Simulation summary

* SrMgGaGe2 [I-4m2]: r2SCAN-L (remark: doubtful: it includes the strain energy of another functional's geometry) E_f -0.4 eV/atom
* NiRuTi2Sb2 [#122]: r2SCAN+rVV10 E_f -0.7 eV/atom
* BiMoN3 [C2/c]: LDA (remark: doubtful: it includes the strain energy of another functional's geometry) E_f -0.3 eV/atom
* In2Ba4Te3Se5 [#1]: PET-OMAD-S (machine-learned potential) E_f -1.2 eV/atom
* Fe2Pd7 [Fmmm]: optPBE-vdW (remark: doubtful: it includes the strain energy of another functional's geometry) E_f -0.1 eV/atom
* Ta2Ti4C5 [#12]: HSE06 (remark: doubtful: it includes the strain energy of another functional's geometry) E_f -1.0 eV/atom
* Hf2Se3Te [Pm]: MACE-MPA-0 (machine-learned potential) (remark: doubtful: it includes the strain energy of another functional's geometry) E_f -1.2 eV/atom
* La2P2SeS [#62]: PET-OMAD-S+D3(BJ) (machine-learned potential) E_f -1.5 eV/atom
* InCu3 [#194]: r2SCAN+D3(BJ) (remark: doubtful: it includes the strain energy of another functional's geometry) E_f 0.0 eV/atom
* AuAg2K3As2 [#12]: HSE06 E_f -0.5 eV/atom
* Ti6GeSi2 [P-62m]: SG4 (remark: doubtful: it includes the strain energy of another functional's geometry) E_f -0.7 eV/atom
* Bi2ZnBa2 [#72]: BLYP (remark: doubtful: it includes the strain energy of another functional's geometry) E_f -0.8 eV/atom
* PbGe2Br6 [#12]: rVV10 E_f -1.0 eV/atom
* Sn2Pb2S3Te [#2]: r2SCAN E_f -0.5 eV/atom
* CoRu5Nb3Ta [#8]: PET-OMat-S (machine-learned potential) E_f -0.2 eV/atom
* ScZr2Au6 [C2/m]: r2SCAN E_f -0.7 eV/atom